## a single Sn adatom at a B step (with a triangular microfacet) of Ir(111)
r2SCAN+rVV10 results
remark: the program warned about an electronic state
nearest-neighbour distance to Ir at the foot of the step: 2.74 Å
q_Bader at the step foot: 0.65 e
unsigned Hirshfeld atomic spin moment at the foot of the step: 0.00 μB